Within BEEF-vdW, on RPBE's structures, the orthorhombic molybdenum borocarbide (010) surface (Cmcm, no. 63) is found to have a H adsorption energy (BEEF-vdW) of -0.23 eV, a N adsorption energy (BEEF-vdW) of 0.05 eV and a difference in adsorption energies ΔE_ads(H) − ΔE_ads(N) at the BEEF-vdW level of -0.28 eV.
Zr4CuGe (I422) was studied in DFT-r2SCAN, where its ΔHf equals -0.4 eV atom⁻¹.
inverse spinel magnesium gallate (Imma, no. 74) was studied in DFT-r2SCAN, where its ΔHf equals -2.4 eV atom⁻¹.
the orthorhombic ZrAg2Cs2Te4 (010) surface (C222, no. 21) was studied in r2SCAN+rVV10, where its VBM depth below vacuum equals 2.6 eV.
Within r2SCAN+U, Cu16In7RhO32 (C2) is found to have a ΔHf of -1.1 eV atom⁻¹.
Within DFT-r2SCAN, Th(SeO3)(SeO4) (P21/c) is found to have a density of 5.57 g/cm3, an energy above the convex hull of competing phases of -35 meV atom⁻¹ and an E_coh of 4.90 eV atom⁻¹.
Within DFT-r2SCAN, the (01-12) surface of BiSc3Te2 (R-3m) is found to have an adsorption energy of intact H2 (r²SCAN) of -0.24 eV.
An interstitial C atom (C_i) in monoclinic gadolinium pyrosilicate (P21/c, no. 14) was studied in DFT-r2SCAN (remark: with one O atom pushed out of its site), where its partial atomic volume of a single added C atom equals 10.9 Å3.